Calculated properties

According to r2SCAN ΔSCF, a W atom (bonded to 1 O at 2.02 Å and 10 W at 2.67 to 3.21 Å; bonded to the added O; 4.4 Å into the electrode from the electrode's other outer plane) at interstitial O (3.6 Å into the electrode from the electrode's outer plane) in a stack of W(110)/a-SiO2/W(110) (+1.8 O/nm²) (remark: atoms' shifts narrowly missed their lab check; one small model of the interface; the stack has a lower, rebuilt form) has a core-level W 4f7/2 binding energy (from the Fermi level, calibrated to one measured line) of 31.30 eV and a core-level W 4f binding-energy shift (relative to the mean line inside the electrode without the defect) of 0.20 eV.

According to HSE06 on r2SCAN geometries, an O atom (bonded to 3 Ga; 2.68 Å from the defect) at an O vacancy (charge 0; the missing O was bonded to 2 Ga and 1 Zn; nearest metals Ga at 1.5 Å, Ga at 1.6 Å, Zn at 2.7 Å, Ga at 3.0 Å and Ga at 3.5 Å) in amorphous In-Ga-Zn-O (In:Ga:Zn = 1:4:1) (remark: such values missed their lab check; a learned potential made the glass) has a quadrupole coupling C_Q of ¹⁷O of 5.52 MHz.

According to RPBE on rescaled r2SCAN geometries, phosphorus trapped by the tantalum vacancy in hexagonal tantalum disilicide (P6_222, #180) (P next to 7 Si and 2 Ta, including the vacancy's formation, P taken from P2 gas, removed Ta referred to the pure element) (remark: not checked against measurements) has a solution energy (without zero-point energy) of 3.42 eV and a solution energy (with zero-point energy from r2SCAN) of 3.44 eV.

At the r2SCAN+rVV10 level, the reaction AlMe* → Al* + Me* (further dissociation; following AlMe3 → AlMe2* + Me* and then AlMe2* → AlMe* + Me*; the grafted Al is bonded to three Co of the surface) on clean Co(0001) (0.84 nm² cell) shows a Bader charge of the reacting Co atom at the transition state of -0.21 e, a Bader charge of the reacting Al atom at the transition state of 1.16 e and a Bader charge of the reacting C atom at the transition state of -0.49 e.

At the LAK on r2SCAN geometries level, an O atom (bonded to 2 In and 2 Zn at 2.00 to 2.19 Å) in amorphous In-Zn-O with In:Zn = 1:5 (defect-free, quenched sample 6) (remark: such values missed their lab check; a learned potential made the glass) shows a quadrupole coupling C_Q of ¹⁷O of -2.35 MHz.

At the RPBE//rev-vdW-DF2 level, the dissociation Si3H8* → SiH3SiH2* + SiH3* on the Si-terminated RhSi(011) surface (MnP structure, axis setting b < a < c) precovered with 12.6 Si atoms per nm² (1.58 nm² cell) (remark: the search may have missed a lower arrangement of the layer) shows a reverse activation barrier from the separately adsorbed products of 1.97 eV and an energy of the transition state relative to the gas-phase reactant of 1.30 eV.

At the LAK on r2SCAN geometries level, an O atom (bonded to 2 Ga and 1 Zn; 3.49 Å from the defect) at an O vacancy (charge 0; the missing O was bonded to 3 Ga; nearest metals Ga at 1.5 Å, Ga at 1.6 Å, Ga at 2.3 Å, Ga at 3.4 Å and Ga at 3.4 Å) in amorphous Ga-Zn-O with Ga:Zn = 5:1 (remark: such values missed their lab check; a learned potential made the glass) shows a quadrupole coupling C_Q of ¹⁷O of 3.77 MHz.

According to r2SCAN on r2SCAN+rVV10 geometries, a C atom (bonded to 3 F and C; one of 2 alike) of intact adsorbed hexafluoroacetylacetone (enol) on clean (0001) surface of β-Si3N4 (coverage 0.67 per nm²) (remark: the surface is metastable, as it has a lower form; at best metastable, as a reacted form is lower) has a Bader charge of C (ground state) of 1.86 e, a Bader charge of C (with the core hole, counting its charge) of 0.92 e, an adsorbate's gain of Bader electrons with the core hole (which overstates the charge transfer) of 0.29 and a range of the initial-state C 1s shifts over the like atoms (highest less lowest) of 0.20 eV.

At the r2SCAN meta-GGA level, an O atom (bonded to 3 In and 1 Zn; 3.28 Å from the defect) at interstitial H (charge -1; as H on metal; nearest metals Zn at 1.6 Å, In at 1.9 Å, In at 2.3 Å, Zn at 3.0 Å and Zn at 3.5 Å) in amorphous In-Ga-Zn oxide (In:Ga:Zn = 3:1:1) (remark: not checked against measurements; a learned potential made the glass; usually not the lowest form at this charge; without the cell's charged background, about 0.2 eV higher per unit of positive charge; with the core hole its sign may differ) shows an initial-state O 1s binding-energy shift (relative to its element's mean in the defect-free film) of -0.27 eV and an initial-state O 1s binding-energy shift (relative to the same atom without the defect) of -0.05 eV.

According to binary-encounter-Bethe (BEB) theory on G0W0 levels//ωB97X-D3(BJ), gaseous BCl(NMe2) (name: chloro(dimethylamido)boron) (remark: not checked against measurements) has a total electron-impact ionization cross section at 70 eV of 13.6 Å², a total electron-impact ionization cross section at 100 eV of 13.1 Å², a total electron-impact ionization cross section at 200 eV of 10.3 Å², a total electron-impact ionization cross section at 500 eV of 5.95 Å² and a total electron-impact ionization cross section at 1000 eV of 3.59 Å².

According to r2SCAN+rVV10, the reaction O-H* + SiMe3(NHSiMe3) + MeNH2 → O-SiMe3* + SiMe3(NH2) + MeNH2 (first ligand exchange) on α-cristobalite SiO2(101) slab with 4.9 single Si–OH groups per square nanometer of surface (1.63 nm² cell) has a highest occupied level of the slab (before the step, relative to vacuum) of -8.31 eV, a lowest unoccupied level of the slab (before the step, relative to vacuum) of -1.60 eV, a highest occupied level of the slab (after the step, with any gaseous product gone, relative to vacuum) of -7.36 eV and a lowest unoccupied level of the slab (after the step, with any gaseous product gone, relative to vacuum) of -1.16 eV.

At the r2SCAN ΔSCF on r2SCAN+rVV10 geometries level, a C atom (bonded to 3 H and Si) of intact adsorbed SiMeCl3 on clean Rh(111) (coverage 1.01 per nm²) (remark: not checked against measurements; at best metastable, as a reacted form is lower) shows a core-level C 1s binding-energy shift (relative to C bonded to 3 H and Si in gaseous SiMeCl3, after adding the adsorbate-free surface's work function) of -1.14 eV, an initial-state part of the C 1s shift (relative to C bonded to 3 H and Si in gaseous SiMeCl3, after adding the adsorbate-free surface's work function) of 0.92 eV and a final-state (screening) part of the C 1s shift (relative to C bonded to 3 H and Si in gaseous SiMeCl3, after adding the adsorbate-free surface's work function) of -2.06 eV.

According to r2SCAN+rVV10, a surface Hf atom (bonded to 5 O and N, and to N of the adsorbate; 1.2 Å below the adsorbate-free surface's top heavy atom) beside intact adsorbed NH3 on aminated m-HfO2(001) with 3.8 bridging NH2/nm² and 3.8 bridging OH/nm² (coverage 0.95 per nm²) (remark: the surface is metastable, as it has a lower form) has a shortest bond length Hf-O of 2.00 Å, a longest bond length Hf-O of 2.24 Å, a bond length Hf-N of 2.22 Å and a bond length Hf-N (to the adsorbate) of 2.42 Å.

According to harmonic transition-state theory on r2SCAN+rVV10//rev-vdW-DF2, the elementary step CCCHCO* + * → CHCC* + CO* on Ir(100) (remark: the same calculation in rev-vdW-DF2 missed its lab check on barriers) has a log10 of the forward rate constant in s⁻¹ (200 °C) of 5.1, a log10 of the forward rate constant in s⁻¹ (300 °C) of 6.6, a log10 of the forward rate constant in s⁻¹ (400 °C) of 7.7 and a log10 of the backward rate constant in s⁻¹ (300 °C, per site at unit coverages) of 1.3.

According to r2SCAN molecular dynamics, one impact of a neutral 50 eV Ar atom on Si(111) bearing one H on each top Si atom, 5.2 per nm² of these then exchanged for Cl (incident along the normal, on a line that passes 1.16 Å from Cl 2.0 Å above the top and 1.16 Å from Si 0.1 Å below the top, slab at 0 K) (remark: the slab is thin for this impact; one trajectory, not a mean) has a kinetic energy of the atoms that stay (at the run's end, after 552 fs) of 9.66 eV, a gain in potential energy (at the run's end, after 552 fs) of 25.72 eV and an energy carried off by the damping that stands for the surrounding solid (at the run's end, after 552 fs) of 12.23 eV.

At the r2SCAN+rVV10 level, a surface W atom (bonded to H and 10 W; level with the adsorbate-free surface's top heavy atom; one of 2 alike) beside the adsorbed product of the step BH3 → BH2* + H* on clean W(110) (coverage 0.88 per nm²) (remark: the product may have lower forms) shows a bond length W-H of 1.91 Å, a shortest bond length W-W of 2.68 Å and a longest bond length W-W of 3.17 Å.

According to r2SCAN+rVV10, the band of the O-H stretch of weakly hydrogen-bonded OH bonded to two Al (the lower in wavenumber of 2 such; 2 modes per cell) at the reacting site after the step Ru(chd)(CO)3 → Ru(chd)(CO)2* + CO (chd = 1,3-cyclohexadiene) on hydroxylated α-Al2O3(0001), with 15.3 bridging OH per nm² (1.4 nm² cell) (remark: not checked against measurements; the product may have lower forms) has an infrared intensity (per cell, field normal to the surface) of 120 km/mol.

According to transition-state theory on RPBE with r2SCAN+rVV10's prefactor, W/Au(111) (single adatom) (remark: the same calculation in r2SCAN+rVV10 missed its lab check on barriers; the adatom is metastable, as it's lower once it enters or rearranges the surface; the prefactor is assumed, and may be tenfold off; only a scale, as the barrier is under 3 kT) has a rate per path of exchange with a surface atom (25 °C) of 1.6e+11 s⁻¹, a rate per path of exchange with a surface atom (100 °C) of 2.7e+11 s⁻¹, a rate per path of exchange with a surface atom (250 °C) of 4.6e+11 s⁻¹ and a rate per path of exchange with a surface atom (400 °C) of 6.3e+11 s⁻¹.

According to r2SCAN meta-GGA, an O atom (bonded to 2 In and 2 Ga; 3.65 Å from the defect) at an O vacancy holding two H (charge +2; as one H on metal and a hydroxyl; the missing O was bonded to 1 In and 2 Ga; nearest metals Ga at 1.8 Å, In at 2.2 Å, Ga at 2.5 Å, Ga at 3.4 Å and Ga at 3.8 Å) in amorphous In-Ga-Zn-O (In:Ga:Zn = 2:3:1) (remark: such values missed their lab check; a learned potential made the glass; the sign means little, as η is near 1) has a quadrupole coupling C_Q of ¹⁷O of 2.52 MHz and a field-gradient asymmetry η of 0.91.

At the DD-PBE0 on HSE06 geometries level, B on Ge's site next to interstitial F in zinc-blende SiGe (F-43m) (an ordered alloy, charge -1, spin 1/2, about Cs symmetry) (remark: this charge is never the stable one; probably depends on the cell's size) shows a net spin on all the B atoms of 0.00 electrons, a net spin on all the F atoms of 0.03 electrons, a net spin on all the Ge atoms of 0.56 electrons and a net spin on all the Si atoms of 0.40 electrons.

At the RPBE on r2SCAN geometries level, dissolved Bi in NbN (P-6m2) (rich limits set by the pure elements or spontaneous vacancies, ignoring other compounds) (remark: the same calculation in r2SCAN missed its lab check) shows an equilibrium activation energy of diffusion by Nb vacancies, from its most stable site (Nb-rich) of 5.44 eV and an equilibrium activation energy of diffusion by Nb vacancies, from its most stable site (N-rich) of 3.53 eV.

At the PBEsol on HSE06 geometries level, the (Si(Hf) + Ti(Hf)) complex in hafnon (hafnium silicate) (charge +1, spin 1/2, about C1 symmetry, nucleus: O with 1 Si at 1.68 Å and 1 Hf at 2.16 Å, with the most spin) shows an isotropic ¹⁷O hyperfine coupling a of -23.2 MHz, an axial ¹⁷O hyperfine coupling b (A∥ = a + 2b) of -80.8 MHz, a quadrupole coupling eQVzz/h of ¹⁷O of -7.51 MHz and a net spin on the atom (in its Voronoi cell) of 0.525 electrons.

At the r2SCAN ΔSCF level, the (Be(Ga) + P(N)) complex in gallium nitride (charge -1, atom: P with 1 Be at 2.08 Å and 3 Ga at 2.20 to 2.21 Å, part of the defect) (remark: such values missed their lab check, which had only other elements) shows a core-level P 2p binding-energy shift (relative to P on Ga's site at charge +2) of -6.97 eV, an initial-state part of the P 2p shift (relative to P on Ga's site at charge +2) of -6.55 eV and a final-state (screening) part of the P 2p shift (relative to P on Ga's site at charge +2) of -0.42 eV.

According to HSE06 on r2SCAN+rVV10 geometries, In-doped SrHfO3 perovskite with 1 In on Hf sites and 1 interstitial hydrogen per 8 f.u. (lowest arrangement found, stress-free, space group P1) (remark: not checked against measurements) has a theoretical band gap of 5.6 eV.